DFT results

Compound	Theory	Remark	Minimum adatom–Ta distance at the TS of the lowest-barrier hop [Å]	Vertical distance above the clean surface's outermost atom at the saddle of the minimum-barrier hop [Å]	q_Bader(TS), lowest-barrier hop [e]	Hirshfeld spin moment (absolute value) of the diffusing adatom at the top of the lowest hopping barrier [μB]
one adsorbed Al atom on an Ta(110) substrate	r2SCAN+rVV10	-	2.63	2.07	0.10	0.00
isolated W atom adsorbed on the bare Ta termination of θ-TaN(0001)	rev-vdW-DF2	-	2.48	1.92	-0.53	0.00
single Cu adatom on a coherently strained Ta bilayer on a substrate of Mo(110)	r2SCAN+rVV10	the added element's arrangement is assumed	2.52	2.06	-0.34	0.00